DFT results

When the strontium lanthanum indium oxide SrLaInO4 [Pnma] is calculated with HSE06, the calculated minimum direct band gap is 4.23 eV and the bandgap calculated with spin–orbit coupling (SOC) is 4.15 eV.
When AuLa4Si5O18 [P1] is calculated with r2SCAN (remark: the magnetic order is undecided), the magnetic moment is 0.04 μB/atom.
When NiAs-type TiAs (20-21) [P63/mmc] is calculated with r2SCAN+rVV10, the work function Φ is 3.92 eV.
We ran PBEsol on the yttrium gallium nitride Y3GaN [Pm-3m] and found that its magnetic moment is 0.00 μB/atom.
When YSiTe3 [P-31m] is calculated with the study of doping limits (r2SCAN+rVV10, against HSE06's band edges), the n-type doping limit below the conduction band minimum is -0.45 eV and the E_F − E_V at the p-type doping limit is 0.24 eV.
When a (0 1 0)-oriented surface of HfNb2Mo intermetallic [Immm] is calculated with r2SCAN, the work function Φ is 4.56 eV.
When the (001) surface of Nb5Se2S2 [C2/m] is calculated with RPBE, the DFT-RPBE adsorption energy E_ads of H is -0.03 eV.
When interstitial Si in Zr4SiC3 [P63/mmc] is calculated with r2SCAN, the change in cell volume induced by one extra silicon atom is 6.6 Å^3 and the change in total magnetic moment of the cell on adding one Si atom is 0.00 Bohr magnetons.
When the (100) surface of CsK2PdF5 [P4/mbm] is calculated with HSE06, as a correction to r2SCAN+rVV10 (remark: about 1.0 eV more on a face of like energy), the E_vac − E_VBM (HSE06) is 6.71 eV and the E_vac − E_C (HSE06) is 2.03 eV.
When the magnesium beryllium selenide MgBe2Se3 [Cc] is calculated with HSE06, the magnetic moment is 0.00 μB/atom.
When CdSnAsP [Cc] is calculated with the study of doping limits (r2SCAN+rVV10, against HSE06's band edges), the n-type doping limit below the conduction band minimum is -0.52 eV, the E_F − E_V at the p-type doping limit is 0.02 eV and the lower of the n-type and p-type doping limits is -0.52 eV.
We ran r2SCAN on a (1 0 1)-oriented surface of titanium germanide Ti3Ge [I-4] and found that its surface energy per unit area is 1.89 J m-2.